DFT results

When the gas-phase abstraction Ni(acac)2 + CH3 → Ni(CH3C(O)CHC(CH2)O)(acac) + CH4 (acac: acetylacetonate) is calculated with transition-state theory with Eckart tunneling on PBE0-D3(BJ)//ωB97X-D3(BJ) (remark: not checked against measurements; a ground state's spin is unsure), the log10 of the high-pressure-limit rate constant (cm³ molecule⁻¹ s⁻¹) at 100 °C is -16.2, the log10 of the high-pressure-limit rate constant (cm³ molecule⁻¹ s⁻¹) at 200 °C is -15.7, the log10 of the high-pressure-limit rate constant (cm³ molecule⁻¹ s⁻¹) at 300 °C is -15.3 and the log10 of the high-pressure-limit rate constant (cm³ molecule⁻¹ s⁻¹) at 400 °C is -15.0.

When the gas-phase abstraction Ir(EtCp)(chd) + CH3 → Ir(cyclo[C(CH2CH2)CHCHCHCH])(chd) + CH4 (chd: 1,3-cyclohexadiene) is calculated with transition-state theory with Eckart tunneling on PBE0-D3(BJ)//ωB97X-D3(BJ) (remark: not checked against measurements), the log10 of the high-pressure-limit rate constant (cm³ molecule⁻¹ s⁻¹) at 100 °C is -18.7, the log10 of the high-pressure-limit rate constant (cm³ molecule⁻¹ s⁻¹) at 200 °C is -17.7, the log10 of the high-pressure-limit rate constant (cm³ molecule⁻¹ s⁻¹) at 300 °C is -17.0 and the log10 of the high-pressure-limit rate constant (cm³ molecule⁻¹ s⁻¹) at 400 °C is -16.5.

We ran transition-state theory with Eckart tunneling on r²SCAN-D4//ωB97X-D3(BJ) on the gas-phase reaction Hf(CH3)2Cp2 + Si(OH)(NH2)3 → Hf(OSi(NH2)3)(CH3)Cp2 + CH4 (second reactant: a molecular model of a silanol on nitride; surface modeled: silicon nitride) (remark: not checked against measurements) and found that its log10 of the high-pressure-limit rate constant (cm³ molecule⁻¹ s⁻¹) at 100 °C is -18.0, its log10 of the high-pressure-limit rate constant (cm³ molecule⁻¹ s⁻¹) at 200 °C is -18.0, its log10 of the high-pressure-limit rate constant (cm³ molecule⁻¹ s⁻¹) at 300 °C is -17.9 and its log10 of the high-pressure-limit rate constant (cm³ molecule⁻¹ s⁻¹) at 400 °C is -17.9.

We ran transition-state theory with Eckart tunneling on ωB97M-V//ωB97X-D3(BJ) on the gas-phase reaction H2O + SiH(OSiH3)3 → H2 + Si(OH)(OSiH3)3 (second reactant: a molecular model of a hydride; surface modeled: silica) (remark: not checked against measurements) and found that its log10 of the high-pressure-limit rate constant (cm³ molecule⁻¹ s⁻¹) at 100 °C is -32.5, its log10 of the high-pressure-limit rate constant (cm³ molecule⁻¹ s⁻¹) at 200 °C is -28.6, its log10 of the high-pressure-limit rate constant (cm³ molecule⁻¹ s⁻¹) at 300 °C is -26.0 and its log10 of the high-pressure-limit rate constant (cm³ molecule⁻¹ s⁻¹) at 400 °C is -24.1.

We ran transition-state theory with Eckart tunneling on ωB97M-V//ωB97X-D3(BJ) on the gas-phase addition WO2Cl2 + HI → WO(OH)Cl2I (remark: not checked against measurements; part of the path wasn't followed, so the barrier may be higher; may be far slower at low pressure) and found that its log10 of the high-pressure-limit rate constant (cm³ molecule⁻¹ s⁻¹) at 100 °C is -20.4, its log10 of the high-pressure-limit rate constant (cm³ molecule⁻¹ s⁻¹) at 200 °C is -19.0, its log10 of the high-pressure-limit rate constant (cm³ molecule⁻¹ s⁻¹) at 300 °C is -18.1 and its log10 of the high-pressure-limit rate constant (cm³ molecule⁻¹ s⁻¹) at 400 °C is -17.4.

When the gas-phase reaction Ru(dmbd)(CO)2 + Si(NH2)(OSiH3)3 → RuH(NHSi(OSiH3)3)(dmbd)(CO)2 (second reactant: a molecular model of an amino group on oxide; surface modeled: silicon oxynitride; dmbd: 2,3-dimethylbutadiene) is calculated with transition-state theory with Eckart tunneling on PBE0-D3(BJ)//ωB97X-D3(BJ) (remark: not checked against measurements), the log10 of the high-pressure-limit rate constant (cm³ molecule⁻¹ s⁻¹) at 100 °C is -26.3, the log10 of the high-pressure-limit rate constant (cm³ molecule⁻¹ s⁻¹) at 200 °C is -24.6, the log10 of the high-pressure-limit rate constant (cm³ molecule⁻¹ s⁻¹) at 300 °C is -23.4 and the log10 of the high-pressure-limit rate constant (cm³ molecule⁻¹ s⁻¹) at 400 °C is -22.6.

When the gas-phase protolysis Ir(acac)(CO)2 + H2O2 → Ir(OOH)(CO)2 + Hacac (Hacac: acetylacetone (enol), acac: acetylacetonate) is calculated with transition-state theory with Eckart tunneling on ωB97M-V//ωB97X-D3(BJ) (remark: this method missed its lab check on rates; part of the path wasn't followed, so the barrier may be higher), the log10 of the high-pressure-limit rate constant (cm³ molecule⁻¹ s⁻¹) at 100 °C is -22.5, the log10 of the high-pressure-limit rate constant (cm³ molecule⁻¹ s⁻¹) at 200 °C is -19.5, the log10 of the high-pressure-limit rate constant (cm³ molecule⁻¹ s⁻¹) at 300 °C is -18.3 and the log10 of the high-pressure-limit rate constant (cm³ molecule⁻¹ s⁻¹) at 400 °C is -17.6.

When the gas-phase reaction ZrF4 + N2H4 → Zr(NH2NH)F3 + HF is calculated with transition-state theory with Eckart tunneling on r²SCAN-D4//ωB97X-D3(BJ) (remark: the same calculation in ωB97M-V missed its lab check on rates), the log10 of the high-pressure-limit rate constant (cm³ molecule⁻¹ s⁻¹) at 100 °C is -18.8, the log10 of the high-pressure-limit rate constant (cm³ molecule⁻¹ s⁻¹) at 200 °C is -17.5, the log10 of the high-pressure-limit rate constant (cm³ molecule⁻¹ s⁻¹) at 300 °C is -16.7 and the log10 of the high-pressure-limit rate constant (cm³ molecule⁻¹ s⁻¹) at 400 °C is -16.2.

When the gas-phase reaction CH3C(O)OH + Si(OCH3)(OSiH3)3 → CH3OH + Si(OSiH3)3(OC(O)(CH3)) (second reactant: a molecular model of a methoxy group; surface modeled: silica) is calculated with transition-state theory with Eckart tunneling on ωB97M-V//ωB97X-D3(BJ) (remark: not checked against measurements), the log10 of the high-pressure-limit rate constant (cm³ molecule⁻¹ s⁻¹) at 100 °C is -21.3, the log10 of the high-pressure-limit rate constant (cm³ molecule⁻¹ s⁻¹) at 200 °C is -20.5, the log10 of the high-pressure-limit rate constant (cm³ molecule⁻¹ s⁻¹) at 300 °C is -19.9 and the log10 of the high-pressure-limit rate constant (cm³ molecule⁻¹ s⁻¹) at 400 °C is -19.5.

When the gas-phase reaction SiCl3(CH2CH2CH3) + SiH(OSiH3)3 → Si(OSiH3)3(SiCl2(CH2CH2CH3)) + HCl (second reactant: a molecular model of a hydride; surface modeled: silica) is calculated with transition-state theory with Eckart tunneling on ωB97M-V//ωB97X-D3(BJ) (remark: not checked against measurements), the log10 of the high-pressure-limit rate constant (cm³ molecule⁻¹ s⁻¹) at 100 °C is -50.0, the log10 of the high-pressure-limit rate constant (cm³ molecule⁻¹ s⁻¹) at 200 °C is -42.8, the log10 of the high-pressure-limit rate constant (cm³ molecule⁻¹ s⁻¹) at 300 °C is -38.1 and the log10 of the high-pressure-limit rate constant (cm³ molecule⁻¹ s⁻¹) at 400 °C is -34.7.

When the gas-phase silylation SiH(N(CH3)2)3 + SiH4 → CH3N(CH3)Si(N(CH3)2)(SiH3)N(CH3)CH3 + H2 is calculated with transition-state theory with Eckart tunneling on r²SCAN-D4//ωB97X-D3(BJ) (remark: not checked against measurements), the log10 of the high-pressure-limit rate constant (cm³ molecule⁻¹ s⁻¹) at 100 °C is -49.1, the log10 of the high-pressure-limit rate constant (cm³ molecule⁻¹ s⁻¹) at 200 °C is -41.8, the log10 of the high-pressure-limit rate constant (cm³ molecule⁻¹ s⁻¹) at 300 °C is -37.0 and the log10 of the high-pressure-limit rate constant (cm³ molecule⁻¹ s⁻¹) at 400 °C is -33.5.

When the homogeneous gas-phase silylation step Nb(CH3)3Cl2 + SiH4 → Nb(SiH3)(CH3)2Cl2 + CH4 is calculated with transition-state theory with Eckart tunneling on PW6B95-D3(BJ)//ωB97X-D3(BJ) (remark: not checked against measurements), the log10 of the high-pressure-limit rate constant (cm³ molecule⁻¹ s⁻¹) at 100 °C is -28.2, the log10 of the high-pressure-limit rate constant (cm³ molecule⁻¹ s⁻¹) at 200 °C is -25.1, the log10 of the high-pressure-limit rate constant (cm³ molecule⁻¹ s⁻¹) at 300 °C is -23.0 and the log10 of the high-pressure-limit rate constant (cm³ molecule⁻¹ s⁻¹) at 400 °C is -21.5.